Calculated properties

MS-PBEl run on Y3Ag3Si2Ge in P-62m, no. 189, (10-10) slab, slab thickness = 6.0 Å (remark: doubtful: it includes the strain energy of another functional's geometry) finished: surface energy = 1.5 J/m²
HISS run on BaMnRhP2 in I-4m2, (100) surface, 5.9 Å film finished: net magnetic moment = 0.7 μB per atom
N12 run on Ti6N in P-31m, no. 162, O-on-N substitution, 1/4 substitution finished: density of states within about 0.4 eV of the Fermi level = 1.058 states/eV per atom
DFT (PBEsol) run on Ti5Cu2Ni in I4/mmm, no. 139 finished: bulk modulus = 142 GPa
HISS run on ordered MoS1.5Te0.5, nanosheet finished: computed widest gap near the Fermi level = 1.927 eV, computed gap between filled and empty levels = 1.927 eV
HSE06 hybrid DFT run on Ni10PbSiAs2 in I4/mmm, no. 139 finished: computed band gap = 0.0 eV
r2SCAN meta-GGA run on Ca2Pd6Sb in C2/m, no. 12 finished: density of states within about 0.2 eV of the Fermi level = 0.457 states/eV per atom
r²SCAN+SOC run on Au3Al2 in Pnma, no. 62, Cu-on-Au substitution (next to 6 Al and 4 Au), 1/24 substitution (remark: doubtful: it includes the strain energy of another functional's geometry) finished: substitution energy = 0.7 eV
r²SCAN+rVV10 run on pyrite-type palladium diselenide, Li-on-Pd substitution, 1/8 substitution finished: substitution energy = -1.4 eV
r2SCAN meta-GGA run on MgLa3In12 in P4/mmm, no. 123, neutral Mg on the In site (site 2 of 5), 32-atom simulation cell finished: density of states within about 0.4 eV of the Fermi level = 0.426 states/eV per atom
r2SCAN meta-GGA run on CdIn2GeO6 in R3, no. 146, neutral interstitial Ne atom, 40-atom supercell, referenced to the pure elements finished: formation energy = 2.3 eV
MS-B86bl run on ditantalum silicide in I4/mcm, no. 140, Be-on-Si substitution, 1/8 substitution finished: density of states within about 0.4 eV of the Fermi level = 0.556 states/eV per atom
r2SCAN meta-GGA run on Ga3NAsSb in Imm2, no. 44, (010) slab, slab thickness = 3.9 Å (remark: doubtful: the k-points may have missed a band edge, or a crossing of bands) finished: density of states within about 0.2 eV of the Fermi level = 0.101 states/eV per atom
DD-r²SCANH run on Te4O9 in R-3, Zr substituting for Te (6-fold site), 1 in 8 finished: computed widest gap near the Fermi level = 2.963 eV, computed gap between filled and empty levels = 0.000 eV, net spin moment of the cell = 1.998 μB, largest spin moment on one atom = 0.154 μB
DFT (PBEsol) run on ordered W0.5Mo4.5Ge2Si in P1, no. 1, neutral Mo vacancy (site 5 of 8), 32-atom supercell, referenced to the pure elements finished: formation energy = 1.6 eV
r²SCAN+rVV10 run on cobalt distannide in I4/mcm, no. 140, (101) slab, slab thickness = 10.2 Å finished: work function = 4.5 eV